Relaxed structures from a DFT study of these cases:
- C on O's site with added H near the interface of amorphous Al2O3 on bixbyite In2O3(001)
- C on O's site near the interface of amorphous Al2O3 on bixbyite In2O3(001)

They can include metastable forms and reference structures, such as a clean host or a free molecule. Learned potentials proposed many of the starting structures, and made any amorphous part.

A periodic cell (Al44CIn48O137, charge +2), relaxed in r2SCAN:
230
Lattice="10.1571 0 0 0 10.1571 0 0 0 26.5713" pbc="T T T"
O 6.524 4.077 0.072
O 1.973 4.522 0.295
O 3.886 9.473 0.338
In 2.674 7.785 0.961
In 7.88 2.712 1.097
In 0.085 4.971 1.086
In 7.606 7.762 1.139
In 0.208 9.841 1.06
In 5.295 0.58 1.236
In 2.708 2.786 1.244
In 5.347 5.441 1.25
O 9.309 1.256 2.067
O 1.198 6.453 2.127
O 6.311 9.107 2.116
O 4.212 4.034 2.212
O 4.004 6.796 2.325
O 1.715 9.182 2.397
O 3.666 1.339 2.531
O 8.735 4.144 2.465
O 6.789 6.348 2.51
O 9.072 8.674 2.455
O 6.506 1.758 2.596
O 1.366 3.642 2.678
In 7.82 0.134 3.304
In 2.653 5.254 3.299
In 0.471 7.77 3.636
In 4.917 2.681 3.747
In 9.966 2.683 3.667
In 5.51 7.772 3.65
In 2.654 0.164 3.974
In 7.782 5.232 4.042
O 3.991 8.736 4.735
O 8.73 1.279 4.849
O 1.336 1.707 4.812
O 6.434 3.687 4.812
O 9.093 6.819 4.783
O 6.779 9.206 4.835
O 3.647 4.146 4.884
O 1.718 6.361 4.863
O 9.193 4.038 5.244
O 6.309 6.447 5.215
O 1.236 9.119 5.189
O 4.088 1.346 5.261
In 0.138 0.501 6.195
In 2.67 2.714 6.192
In 7.763 2.703 6.204
In 5.206 4.91 6.207
In 0.141 5.597 6.191
In 2.654 7.789 6.184
In 7.739 7.787 6.179
In 5.213 9.972 6.178
O 6.319 1.368 7.168
O 1.246 4.057 7.18
O 4.085 6.453 7.154
O 9.164 9.128 7.151
O 6.779 4.13 7.543
O 8.71 6.366 7.536
O 3.624 9.216 7.521
O 1.695 1.297 7.558
O 9.09 1.733 7.625
O 4.003 3.674 7.649
O 1.315 6.831 7.623
O 6.393 8.754 7.602
In 7.729 0.17 8.361
In 2.663 5.258 8.37
In 0.471 2.72 8.717
In 5.555 2.712 8.731
In 4.844 7.8 8.704
In 9.916 7.791 8.72
In 2.656 0.178 9.061
In 7.752 5.25 9.06
O 6.395 6.834 9.824
O 1.29 8.777 9.85
O 6.779 1.283 9.939
O 4.009 1.741 9.896
O 9.098 3.673 9.855
O 3.612 6.385 9.899
O 8.665 9.213 9.906
O 1.696 4.166 9.958
O 1.223 1.39 10.325
O 6.345 4.062 10.293
O 9.158 6.456 10.325
O 4.06 9.166 10.294
In 2.664 2.722 11.247
In 0.118 4.917 11.249
In 5.228 5.618 11.215
In 2.648 7.823 11.218
In 0.043 10.027 11.217
In 5.202 0.53 11.272
In 7.756 2.707 11.251
In 7.67 7.79 11.269
O 4.145 4.031 12.182
O 1.233 6.442 12.336
O 6.21 9.125 12.271
O 9.155 1.375 12.384
O 8.726 4.131 12.593
O 4.002 6.846 12.555
O 9.03 8.779 12.587
O 1.584 9.253 12.591
O 6.413 1.805 12.678
O 1.371 3.682 12.723
O 6.729 6.353 12.651
O 3.625 1.408 12.76
In 2.75 5.286 13.268
In 7.641 0.098 13.418
In 0.415 7.861 13.721
In 4.905 2.792 13.812
In 9.956 2.803 13.816
In 5.464 7.675 13.978
In 2.632 0.162 14.076
In 7.844 5.271 14.115
O 9.113 6.778 14.708
O 3.845 4.549 14.846
O 7.064 8.866 14.907
C 3.473 8.397 15.016
O 1.084 1.494 15.051
O 6.569 3.528 15.104
O 2.33 7.446 15.05
O 8.497 1.296 15.176
O 5.552 1.082 15.288
O 9.313 4.111 15.342
O 6.289 6.219 15.438
O 9.902 9.085 15.552
Al 8.403 8.065 15.671
Al 6.996 1.937 15.813
Al 9.954 0.603 15.923
O 1.644 3.921 16.315
Al 6.086 4.752 16.32
Al 4.56 0.127 16.437
O 3.692 8.649 16.366
Al 3.228 4.695 16.471
O 3.313 1.293 16.621
Al 0.074 4.771 16.674
Al 1.832 2.143 16.787
Al 2.011 7.378 16.875
O 0.439 6.452 17.128
O 4.718 3.946 17.158
O 7.53 4.915 17.402
O 8.31 7.839 17.427
O 0.441 1.168 17.5
O 7.229 2.045 17.571
O 3.033 6.069 17.596
O 5.686 9.796 17.682
O 1.388 8.556 18.063
O 9.77 3.949 18.273
Al 7.751 6.416 18.321
Al 7.998 3.471 18.395
O 2.369 2.893 18.462
Al 9.882 7.914 18.456
Al 4.135 3.106 18.605
Al 6.51 0.802 18.809
Al 5.658 8.371 18.845
O 6.212 6.669 19.087
O 3.983 8.045 19.119
Al 0.616 0.712 19.245
O 4.939 1.716 19.376
Al 1.029 3.632 19.396
Al 3.258 6.187 19.474
Al 2.45 8.765 19.509
O 9.618 9.492 19.517
O 4.271 4.54 19.646
O 9.003 6.743 19.565
O 6.88 3.882 19.674
O 2.312 0.327 19.789
O 6.696 9.402 19.805
O 7.699 1.426 20.049
O 0.223 2.218 20.151
O 1.873 4.923 20.234
O 1.935 7.307 20.316
Al 5.931 5.322 20.48
Al 8.217 9.805 20.726
Al 3.91 1.008 20.812
Al 6.504 2.581 20.945
O 4.32 6.329 21.119
Al 8.6 6.731 21.333
Al 3.719 4.207 21.433
O 3.093 2.482 21.502
Al 9.285 2.273 21.614
O 7.246 5.705 21.642
O 5.527 1.246 21.744
Al 1.636 6.146 21.713
O 3.689 9.497 21.731
O 5.459 3.963 21.76
O 7.955 8.339 21.832
O 9.2 0.529 22.009
O 7.78 2.985 22.093
O 10.05 6.061 22.09
Al 4.015 7.725 22.204
O 0.177 3.378 22.532
O 2.524 4.684 22.662
Al 1.853 2.854 22.847
O 1.505 0.977 22.945
O 2.428 7.347 22.865
Al 6.913 4.256 23.081
Al 2.932 10.141 23.212
Al 0.025 0.07 23.418
Al 6.965 8.294 23.367
Al 5.739 1.19 23.493
Al 9.965 4.911 23.486
O 5.232 7.779 23.477
O 0.119 8.559 23.944
O 6.93 10.036 23.963
O 4.115 0.91 24.11
O 6.15 2.758 24.135
O 6.114 5.435 24.132
O 8.403 4.664 24.167
O 7.957 7.357 24.445
O 1.686 3.17 24.611
O 0.882 5.859 24.584
Al 1.759 7.705 24.562
O 2.495 9.351 24.663
O 9.511 1.068 24.773
Al 4.835 6.371 24.905
Al 2.356 4.891 25.203
O 4.133 4.597 25.319
Al 7.467 5.774 25.293
Al 7.942 0.37 25.375
O 3.141 6.812 25.449
Al 9.447 7.77 25.402
Al 0.491 2.26 25.583
Al 5.287 3.274 25.581
Al 3.237 0.479 25.757
O 6.021 6.748 26.283
O 0.882 8.072 26.315
O 8.615 9.16 26.298
O 4.232 2.015 26.42
O 1.607 1.175 26.523
O 6.937 1.212 26.48
O 9.602 3.25 26.534
O 8.794 6.341 26.546

A periodic cell (Al44CIn48O137, charge +1, net moment 1 μB), relaxed in r2SCAN:
230
Lattice="10.1571 0 0 0 10.1571 0 0 0 26.5713" pbc="T T T"
O 6.497 4.056 0.078
O 1.944 4.503 0.284
O 3.863 9.458 0.345
In 2.652 7.765 0.951
In 7.861 2.699 1.101
In 0.065 4.96 1.077
In 7.582 7.747 1.138
In 0.188 9.819 1.058
In 5.272 0.569 1.242
In 2.69 2.777 1.24
In 5.324 5.433 1.247
O 9.298 1.243 2.073
O 1.179 6.438 2.134
O 6.295 9.098 2.124
O 4.192 4.027 2.215
O 3.987 6.792 2.331
O 1.702 9.172 2.402
O 3.652 1.336 2.54
O 8.722 4.135 2.468
O 6.77 6.336 2.513
O 9.056 8.658 2.458
O 6.491 1.749 2.606
O 1.357 3.634 2.681
In 7.814 0.13 3.311
In 2.639 5.25 3.307
In 0.47 7.77 3.643
In 9.959 2.679 3.673
In 5.5 7.769 3.66
In 4.912 2.686 3.754
In 2.648 0.164 3.983
In 7.783 5.237 4.048
O 3.993 8.744 4.749
O 1.339 1.716 4.824
O 6.434 3.693 4.819
O 9.094 6.824 4.791
O 6.777 9.208 4.844
O 8.729 1.282 4.857
O 3.65 4.156 4.89
O 1.721 6.372 4.875
O 9.198 4.048 5.249
O 6.313 6.457 5.224
O 1.237 9.125 5.2
O 4.089 1.354 5.27
In 0.147 0.514 6.211
In 2.677 2.728 6.208
In 7.771 2.716 6.218
In 5.211 4.923 6.22
In 0.146 5.607 6.212
In 2.662 7.803 6.205
In 7.748 7.8 6.194
In 5.222 9.989 6.196
O 6.332 1.387 7.18
O 1.264 4.075 7.188
O 4.1 6.474 7.178
O 9.177 9.142 7.166
O 8.724 6.389 7.545
O 3.637 9.234 7.539
O 1.712 1.309 7.572
O 9.11 1.751 7.63
O 6.796 4.157 7.551
O 1.329 6.848 7.644
O 6.409 8.775 7.614
O 4.019 3.696 7.654
In 7.75 0.191 8.384
In 2.687 5.283 8.4
In 0.495 2.73 8.737
In 4.864 7.828 8.735
In 5.579 2.752 8.755
In 9.941 7.819 8.751
In 2.687 0.211 9.093
In 7.753 5.29 9.082
O 9.122 3.703 9.848
O 6.814 1.326 9.942
O 4.038 1.782 9.902
O 1.716 4.173 9.947
O 3.646 6.42 9.939
O 6.413 6.881 9.86
O 1.332 8.807 9.878
O 8.708 9.25 9.928
O 6.361 4.114 10.316
O 9.165 6.476 10.319
O 4.1 9.205 10.317
O 1.264 1.413 10.358
In 0.15 4.94 11.249
In 5.244 0.58 11.291
In 2.703 2.784 11.274
In 7.801 2.755 11.257
In 5.24 5.684 11.287
In 7.718 7.821 11.301
In 2.697 7.858 11.267
In 0.11 10.027 11.269
O 4.131 4.128 12.193
O 1.269 6.477 12.206
O 6.283 9.189 12.283
O 9.223 1.406 12.395
O 8.771 4.162 12.603
O 9.108 8.775 12.611
O 3.683 1.442 12.736
O 6.469 1.873 12.663
O 1.402 3.723 12.745
O 6.755 6.404 12.68
O 4.032 6.957 12.694
O 1.637 9.227 12.687
In 7.727 0.156 13.415
In 2.705 5.398 13.41
In 10.03 2.829 13.848
In 4.949 2.878 13.785
In 0.451 7.728 13.766
In 5.563 7.8 14.044
In 2.701 0.185 14.074
In 7.839 5.273 14.133
O 9.014 6.805 14.724
O 3.893 4.466 14.839
O 7.163 8.997 14.932
O 1.214 1.465 15.11
O 6.636 3.663 15.086
O 1.767 6.522 15.054
O 5.697 1.29 15.214
O 8.625 1.345 15.177
C 3.943 8.9 15.291
O 9.316 4.088 15.36
O 6.23 6.321 15.486
O 9.98 9.051 15.572
Al 8.428 8.111 15.708
Al 7.149 2.088 15.778
Al 10.049 0.572 15.933
O 3.294 8.226 16.187
Al 4.705 0.341 16.289
Al 6.039 4.83 16.325
O 1.638 3.859 16.362
Al 3.183 4.733 16.414
Al 0.068 4.727 16.702
Al 1.818 7.2 16.74
O 3.556 1.533 16.885
Al 1.896 2.124 16.865
O 4.697 4.033 17.162
O 0.237 6.385 17.291
O 7.511 4.92 17.391
O 0.505 1.109 17.519
O 8.258 7.89 17.457
O 7.241 2.052 17.551
O 2.882 5.998 17.624
O 5.637 9.796 17.606
O 1.332 8.472 17.988
O 9.733 3.882 18.294
Al 7.731 6.422 18.301
Al 7.963 3.483 18.395
Al 4.083 2.988 18.475
Al 9.856 7.858 18.48
O 2.299 2.84 18.552
Al 6.493 0.777 18.768
Al 5.631 8.346 18.764
O 3.966 8.005 19.047
O 6.176 6.639 19.051
Al 0.614 0.671 19.271
O 4.96 1.705 19.403
Al 0.97 3.59 19.431
Al 3.215 6.119 19.432
Al 2.416 8.691 19.382
O 9.614 9.456 19.544
O 4.212 4.455 19.613
O 8.929 6.732 19.595
O 6.851 3.862 19.674
O 6.678 9.366 19.731
O 2.311 0.245 19.766
O 7.667 1.384 20.043
O 0.189 2.16 20.186
O 1.823 4.873 20.273
O 1.917 7.272 20.283
Al 5.867 5.28 20.445
Al 8.176 9.773 20.703
Al 3.885 0.952 20.795
Al 6.435 2.537 20.911
O 4.282 6.297 21.075
Al 8.53 6.7 21.341
Al 3.651 4.136 21.38
O 3.047 2.408 21.511
Al 9.22 2.231 21.613
O 7.175 5.671 21.646
O 5.397 3.92 21.745
Al 1.595 6.119 21.687
O 5.497 1.194 21.75
O 7.882 8.316 21.829
O 3.675 9.465 21.752
O 9.136 0.49 22.026
O 7.716 2.951 22.075
O 10.002 6.04 22.084
Al 3.973 7.687 22.168
O 0.125 3.335 22.542
O 2.495 4.632 22.665
Al 1.811 2.815 22.841
O 2.39 7.305 22.852
O 1.461 0.936 22.959
Al 6.857 4.237 23.045
Al 2.903 10.115 23.211
Al 10.137 0.037 23.415
Al 6.91 8.27 23.365
Al 5.699 1.166 23.491
Al 9.926 4.882 23.47
O 5.182 7.731 23.468
O 0.088 8.527 23.947
O 6.877 10.003 23.985
O 4.077 0.89 24.122
O 6.118 2.727 24.139
O 6.074 5.396 24.138
O 8.362 4.641 24.15
O 7.916 7.336 24.441
Al 1.73 7.674 24.547
O 1.654 3.131 24.613
O 0.845 5.826 24.579
O 2.471 9.317 24.664
O 9.475 1.034 24.783
Al 4.797 6.35 24.89
Al 2.32 4.851 25.18
O 4.097 4.574 25.327
Al 7.434 5.746 25.279
Al 7.904 0.341 25.379
O 3.107 6.79 25.448
Al 9.413 7.743 25.397
Al 0.458 2.228 25.581
Al 5.26 3.26 25.576
Al 3.21 0.454 25.753
O 5.987 6.73 26.277
O 0.848 8.048 26.321
O 8.583 9.131 26.299
O 4.21 1.998 26.428
O 1.58 1.15 26.527
O 6.921 1.187 26.5
O 9.578 3.227 26.536
O 8.762 6.316 26.541

A periodic cell (Al44CIn48O137, charge +3, net moment 1 μB), relaxed in r2SCAN:
230
Lattice="10.1571 0 0 0 10.1571 0 0 0 26.5713" pbc="T T T"
O 6.542 4.107 0.067
O 1.985 4.532 0.316
O 3.896 9.489 0.336
In 2.686 7.802 0.968
In 7.892 2.731 1.1
In 0.094 4.988 1.098
In 0.219 9.857 1.067
In 5.306 0.593 1.237
In 7.616 7.777 1.15
In 2.719 2.793 1.257
In 5.357 5.457 1.26
O 9.319 1.272 2.067
O 1.211 6.467 2.134
O 6.319 9.121 2.122
O 4.226 4.045 2.218
O 4.014 6.809 2.334
O 1.726 9.194 2.403
O 3.679 1.346 2.538
O 8.747 4.156 2.471
O 6.801 6.361 2.518
O 9.084 8.688 2.463
O 6.519 1.771 2.598
O 1.38 3.652 2.691
In 7.828 0.146 3.304
In 2.666 5.265 3.301
In 0.482 7.78 3.64
In 4.929 2.688 3.75
In 9.979 2.69 3.667
In 5.521 7.781 3.653
In 2.668 0.171 3.978
In 7.792 5.239 4.045
O 4.004 8.74 4.747
O 1.347 1.711 4.817
O 6.445 3.694 4.814
O 9.107 6.822 4.786
O 6.792 9.212 4.839
O 8.743 1.282 4.85
O 3.659 4.154 4.893
O 1.732 6.366 4.87
O 9.205 4.041 5.248
O 6.315 6.454 5.223
O 1.252 9.121 5.196
O 4.1 1.352 5.268
In 0.149 0.502 6.187
In 2.68 2.72 6.189
In 7.775 2.704 6.195
In 5.216 4.914 6.207
In 0.157 5.597 6.185
In 2.669 7.789 6.185
In 7.75 7.789 6.173
In 5.224 9.973 6.175
O 9.181 9.126 7.149
O 6.331 1.367 7.164
O 1.26 4.061 7.188
O 4.097 6.45 7.182
O 6.787 4.125 7.539
O 8.727 6.368 7.535
O 3.637 9.213 7.534
O 1.707 1.295 7.563
O 9.099 1.73 7.623
O 1.337 6.831 7.633
O 6.404 8.753 7.606
O 4.009 3.674 7.661
In 7.744 0.166 8.342
In 2.675 5.259 8.379
In 0.483 2.715 8.703
In 5.561 2.702 8.714
In 4.854 7.802 8.705
In 9.937 7.79 8.706
In 7.768 5.241 9.04
In 2.66 0.168 9.06
O 9.112 3.67 9.84
O 6.403 6.821 9.814
O 6.785 1.263 9.93
O 4.02 1.731 9.908
O 3.616 6.383 9.95
O 1.304 8.765 9.876
O 8.68 9.207 9.894
O 1.713 4.162 9.966
O 1.23 1.382 10.332
O 6.353 4.047 10.28
O 9.182 6.452 10.32
O 4.065 9.158 10.314
In 2.672 2.707 11.237
In 7.765 2.693 11.215
In 0.132 4.912 11.233
In 5.236 5.597 11.191
In 7.696 7.779 11.225
In 0.05 10.013 11.206
In 5.218 0.52 11.256
In 2.663 7.831 11.253
O 4.155 4.026 12.184
O 6.218 9.1 12.263
O 9.147 1.35 12.361
O 1.253 6.433 12.369
O 8.745 4.105 12.56
O 6.761 6.302 12.603
O 4.027 6.86 12.642
O 9.012 8.775 12.578
O 1.57 9.245 12.633
O 6.416 1.796 12.656
O 1.387 3.655 12.721
O 3.625 1.39 12.798
In 2.757 5.251 13.262
In 7.635 0.097 13.412
In 0.364 7.844 13.715
In 4.918 2.786 13.798
In 9.961 2.753 13.762
In 5.582 7.632 13.878
In 2.576 0.207 14.096
In 7.838 5.205 14.087
O 9.036 6.762 14.661
O 3.826 4.545 14.865
O 7.01 8.857 14.906
O 1.036 1.428 15.023
C 3.293 8.466 15.041
O 6.551 3.565 15.087
O 8.48 1.257 15.165
O 2.251 7.522 15.193
O 5.603 1.128 15.255
O 9.246 3.986 15.3
O 6.264 6.241 15.419
O 9.842 9.044 15.548
Al 8.347 8.025 15.67
Al 7.031 1.989 15.8
Al 9.918 0.558 15.924
O 3.954 8.639 16.169
O 1.615 3.809 16.272
Al 6.053 4.777 16.315
Al 4.671 0.136 16.375
O 3.266 1.15 16.417
Al 3.182 4.622 16.482
Al 0.01 4.593 16.633
Al 1.842 2.058 16.769
Al 1.752 7.156 16.918
O 0.282 6.26 16.994
O 4.704 3.93 17.165
O 7.518 4.907 17.389
O 8.276 7.86 17.444
O 0.447 1.111 17.497
O 7.208 2.052 17.561
O 2.929 5.995 17.601
O 5.708 9.802 17.679
O 1.278 8.431 18.055
O 9.742 3.853 18.259
Al 7.765 6.396 18.323
O 2.391 2.85 18.424
Al 7.963 3.455 18.411
Al 4.148 3.129 18.644
Al 9.735 8.066 18.563
Al 6.492 0.812 18.816
Al 5.65 8.369 18.845
O 3.958 8.023 19.019
O 6.221 6.672 19.077
Al 0.606 0.744 19.275
O 4.912 1.699 19.359
Al 1.034 3.624 19.372
Al 2.43 8.735 19.445
Al 3.237 6.18 19.483
O 8.985 6.789 19.59
O 9.564 9.57 19.555
O 2.287 0.289 19.741
O 6.847 3.906 19.673
O 4.251 4.552 19.672
O 6.656 9.421 19.831
O 7.679 1.457 20.037
O 0.245 2.235 20.182
O 1.833 4.939 20.191
O 1.963 7.318 20.335
Al 5.929 5.367 20.503
Al 3.938 1 20.824
Al 8.157 9.861 20.782
Al 6.524 2.615 20.966
O 4.353 6.38 21.098
Al 8.597 6.764 21.373
O 3.105 2.473 21.496
Al 3.744 4.184 21.455
O 5.553 1.27 21.746
Al 9.316 2.308 21.658
O 7.251 5.728 21.652
Al 1.637 6.153 21.72
O 3.701 9.52 21.731
O 5.473 3.985 21.774
O 7.94 8.372 21.854
O 9.181 0.566 22.033
O 7.805 3.028 22.09
O 10.052 6.082 22.103
Al 4.017 7.744 22.212
O 0.196 3.407 22.564
O 2.533 4.692 22.627
O 1.5 0.992 22.935
Al 1.867 2.865 22.861
O 2.435 7.353 22.873
Al 6.926 4.28 23.103
Al 2.931 0.003 23.213
Al 0.025 0.085 23.433
Al 6.956 8.315 23.399
Al 5.742 1.211 23.505
Al 9.971 4.938 23.509
O 5.226 7.802 23.493
O 0.122 8.572 23.947
O 6.931 10.059 23.977
O 4.111 0.94 24.102
O 6.159 2.781 24.134
O 6.121 5.462 24.138
O 8.409 4.684 24.182
O 7.962 7.373 24.456
O 1.716 3.182 24.623
O 0.905 5.867 24.59
Al 1.767 7.72 24.573
O 2.499 9.37 24.662
O 9.521 1.09 24.782
Al 4.84 6.392 24.918
Al 2.369 4.908 25.234
O 4.143 4.615 25.322
Al 7.468 5.787 25.317
Al 7.951 0.394 25.387
Al 9.45 7.793 25.415
O 3.147 6.829 25.466
Al 0.507 2.28 25.594
Al 5.298 3.292 25.59
Al 3.244 0.498 25.761
O 6.027 6.768 26.295
O 0.889 8.09 26.318
O 8.62 9.182 26.306
O 4.242 2.032 26.423
O 1.618 1.19 26.531
O 6.94 1.243 26.48
O 9.614 3.273 26.536
O 8.804 6.361 26.556

A periodic cell (Al44CIn48O137, charge +6), relaxed in r2SCAN:
230
Lattice="10.1571 0 0 0 10.1571 0 0 0 26.5713" pbc="T T T"
O 6.564 4.138 0.046
O 1.998 4.545 0.348
O 3.906 9.495 0.329
In 2.705 7.811 0.964
In 7.907 2.752 1.086
In 0.099 5.015 1.083
In 7.622 7.788 1.147
In 0.233 9.856 1.054
In 5.319 0.598 1.224
In 2.731 2.794 1.253
In 5.364 5.468 1.258
O 9.339 1.282 2.054
O 1.228 6.473 2.144
O 6.331 9.134 2.124
O 4.246 4.051 2.212
O 4.028 6.822 2.347
O 1.745 9.204 2.402
O 3.707 1.355 2.533
O 8.777 4.163 2.464
O 6.815 6.369 2.517
O 9.099 8.696 2.459
O 6.544 1.784 2.589
O 1.422 3.648 2.714
In 7.853 0.162 3.272
In 2.687 5.274 3.282
In 10.007 2.692 3.635
In 0.511 7.803 3.618
In 5.544 7.789 3.634
In 4.962 2.701 3.72
In 2.696 0.182 3.952
In 7.828 5.253 4.015
O 8.779 1.282 4.842
O 1.38 1.723 4.822
O 6.477 3.712 4.794
O 9.152 6.831 4.775
O 4.045 8.758 4.755
O 6.836 9.23 4.83
O 3.693 4.177 4.891
O 1.776 6.378 4.889
O 9.245 4.052 5.238
O 6.361 6.476 5.224
O 1.295 9.13 5.197
O 4.133 1.371 5.261
In 7.815 2.717 6.136
In 0.204 5.609 6.14
In 7.806 7.808 6.125
In 5.266 9.991 6.123
In 0.193 0.515 6.151
In 2.722 2.735 6.151
In 5.258 4.931 6.159
In 2.713 7.813 6.161
O 6.369 1.381 7.132
O 1.308 4.098 7.178
O 4.152 6.463 7.182
O 9.25 9.138 7.15
O 6.829 4.136 7.509
O 8.81 6.393 7.525
O 1.75 1.312 7.585
O 9.136 1.751 7.61
O 6.466 8.771 7.575
O 3.691 9.22 7.561
O 4.039 3.682 7.663
O 1.427 6.888 7.691
In 7.785 0.183 8.254
In 2.736 5.277 8.327
In 5.614 2.709 8.641
In 0.518 2.755 8.634
In 4.945 7.809 8.641
In 10.003 7.806 8.678
In 7.834 5.246 8.964
In 2.736 0.194 9.052
O 9.181 3.704 9.822
O 6.492 6.837 9.783
O 8.704 9.214 9.843
O 6.874 1.265 9.895
O 4.102 1.735 9.906
O 1.761 4.245 9.965
O 3.726 6.349 9.967
O 1.359 8.81 10.097
O 6.41 4.039 10.235
O 1.293 1.435 10.337
O 9.261 6.489 10.319
O 4.137 9.148 10.337
In 10.127 10.155 11.034
In 2.751 2.798 11.134
In 5.353 5.596 11.117
In 5.343 0.501 11.181
In 7.81 2.725 11.15
In 0.174 4.944 11.205
In 2.797 7.748 11.189
In 7.798 7.781 11.184
O 4.204 4.133 12.152
O 6.38 9.093 12.228
O 9.171 1.395 12.333
O 1.306 6.549 12.435
O 8.764 4.164 12.525
O 9.245 8.875 12.536
O 6.47 1.801 12.622
O 6.804 6.279 12.565
O 3.688 1.462 12.7
O 1.45 3.661 12.725
O 3.996 7.017 12.839
In 2.793 5.28 13.27
In 7.715 0.114 13.403
In 9.936 2.823 13.71
In 5.034 2.907 13.678
In 5.741 7.608 13.84
In 0.265 7.779 13.801
O 2.224 9.039 14.003
In 7.802 5.15 14.112
In 2.604 0.995 14.258
O 8.879 6.787 14.648
O 3.735 4.431 14.87
C 2.804 8.379 14.947
O 6.982 8.899 14.92
O 0.821 1.464 15.016
O 6.517 3.571 15.096
O 5.449 1.193 15.21
O 8.366 1.21 15.184
O 9.191 3.942 15.274
O 6.205 6.203 15.428
O 2.162 7.359 15.395
O 3.944 8.729 15.401
O 9.777 9.018 15.564
Al 8.272 8.022 15.74
Al 6.926 1.968 15.794
Al 9.801 0.535 15.97
Al 4.623 0.082 16.268
O 3.075 0.978 16.334
O 1.555 3.679 16.32
Al 6.031 4.757 16.386
Al 3.12 4.519 16.511
Al 10.07 4.439 16.673
O 0.132 6.111 16.943
Al 1.764 2.005 16.99
Al 1.58 6.957 17.121
O 4.66 3.877 17.194
O 7.51 4.825 17.415
O 0.359 1.041 17.548
O 7.082 1.997 17.535
O 8.21 7.827 17.489
O 5.57 9.713 17.597
O 2.839 5.862 17.652
O 1.135 8.322 18.114
O 9.679 3.713 18.289
Al 7.742 6.32 18.363
O 2.369 2.804 18.5
Al 7.887 3.32 18.493
Al 4.135 3.129 18.726
Al 9.592 8.103 18.669
Al 6.375 0.766 18.782
Al 5.559 8.3 18.837
O 3.845 7.983 18.866
O 6.162 6.621 19.035
O 4.813 1.619 19.33
Al 0.504 0.713 19.377
Al 0.97 3.598 19.448
Al 2.364 8.698 19.46
Al 3.181 6.136 19.552
O 8.93 6.766 19.635
O 9.441 9.583 19.612
O 2.181 0.241 19.715
O 6.727 3.886 19.663
O 4.174 4.531 19.756
O 6.556 9.405 19.783
O 7.595 1.476 19.951
O 1.728 4.954 20.186
O 0.201 2.215 20.261
O 1.961 7.302 20.388
Al 5.885 5.38 20.543
Al 8.033 9.88 20.821
Al 3.961 0.971 20.872
Al 6.524 2.62 20.991
O 4.382 6.46 21.058
Al 8.557 6.769 21.436
O 3.099 2.423 21.529
Al 3.753 4.1 21.533
O 5.579 1.251 21.745
O 7.228 5.708 21.654
O 3.668 9.514 21.721
Al 9.329 2.307 21.771
O 5.467 3.977 21.811
Al 1.601 6.143 21.774
O 7.848 8.377 21.857
O 9.102 0.563 22.057
O 7.811 3.046 22.077
O 10.018 6.088 22.147
Al 4.002 7.744 22.239
O 0.2 3.42 22.632
O 2.525 4.678 22.615
O 1.447 0.979 22.922
Al 1.857 2.843 22.912
O 2.428 7.339 22.899
Al 6.918 4.279 23.132
Al 2.884 10.153 23.214
Al 10.141 0.063 23.446
Al 6.919 8.313 23.444
Al 5.724 1.204 23.529
O 5.194 7.811 23.526
Al 9.947 4.948 23.562
O 0.106 8.555 23.946
O 6.907 10.059 24.002
O 4.074 0.951 24.073
O 6.151 2.779 24.131
O 6.106 5.474 24.14
O 8.386 4.67 24.207
O 7.954 7.358 24.455
O 0.913 5.852 24.611
Al 1.758 7.718 24.601
O 1.749 3.163 24.659
O 2.479 9.374 24.672
O 9.512 1.094 24.786
Al 4.832 6.404 24.934
O 4.146 4.623 25.336
Al 2.377 4.909 25.269
Al 7.446 5.771 25.346
Al 7.942 0.403 25.399
Al 9.433 7.792 25.421
O 3.141 6.833 25.493
Al 0.51 2.274 25.609
Al 5.304 3.3 25.596
Al 3.239 0.503 25.762
O 6.024 6.783 26.303
O 0.879 8.087 26.326
O 8.611 9.187 26.307
O 4.247 2.033 26.413
O 1.618 1.184 26.545
O 6.938 1.27 26.479
O 9.627 3.292 26.53
O 8.801 6.363 26.561
